First-principles data

Mo3S4Se2 (Cm), +3% biaxial strain in the (001) plane; rev-vdW-DF2; hole mass (harmonic mean over directions) 0.805 m_e; energy relative to the unstrained cell 10.49 meV/atom; mean in-plane stress, positive in tension 2.869 GPa
tetragonal CdRuNi2C (P4/mmm, tetragonal); DFT (r2SCAN); density of states within about 0.2 eV of the Fermi level 0.360 states/eV per atom; shear modulus (Hill average) 95.45 GPa; Young's modulus (Hill average) 249.8 GPa; elastic constant C11 331.4 GPa; elastic constant C12 162.3 GPa; elastic constant C13 125.2 GPa